We ran r²SCAN+U+rVV10 on CrH$_{2}$F$_{2}$ (C2/m) and found that its magnetic moment is 0.00 μB per atom.
When Li4MnSbO6 (C2) is calculated with r²SCAN+U, the electron mass (at 4° from a) is 6.9 m_e, the electron mass (at 4° from the normal to the ab plane) is 10 m_e and the electron mass (along b) is 12 m_e.
We ran DFT-r2SCAN on GdSi (Pnma) and found that its permittivity at 633 nm (ε1) is 6.0 and its permittivity at 633 nm (ε2) is 14.
We ran DFT-r2SCAN on Zr$_{5}$NiSb$_{9}$ (P4/n) and found that its states at Fermi level with spin-orbit coupling is 0.41 per eV per atom.
We ran DFT-r2SCAN on La$_{2}$Ru$_{3}$IrGe$_{4}$ (P$\bar{4}$m2) and found that its permittivity at 633 nm (ε1) is 7.6 and its permittivity at 633 nm (ε2) is 15.
When the 119Sn Mössbauer parameters of Li$_{6}$Sn$_{2}$O$_{7}$ (P$\bar{1}$) is calculated with DFT-r2SCAN, the isomer shift against CaSnO3 or SnO2 (Sn) is 0.17 mm/s, the quadrupole splitting (Sn) is -0.60 mm/s, the field gradient Vzz (Sn) is 6.42 ×10²¹ V/m² and the field gradient's asymmetry (Sn) is 0.91.
When Sr6Bi2PN (P21/c) is calculated with r²SCAN+rVV10, the elastic constant (C44) is 25.2 GPa, the elastic constant (C55) is 24.1 GPa, the elastic constant (C66) is 27.7 GPa, the elastic constant (C15) is 1.5 GPa, the elastic constant (C25) is 0.3 GPa and the elastic constant (C35) is -3.0 GPa.
We ran r²SCAN+rVV10 on BaRh$_{2}$Sb (R$\bar{3}$m) and found that its elastic constant (C11) is 159 GPa, its elastic constant (C12) is 69.9 GPa, its elastic constant (C13) is 33.5 GPa, its elastic constant (C33) is 96.2 GPa, its elastic constant (C44) is 13.6 GPa and its elastic constant (C14) is -1.5 GPa.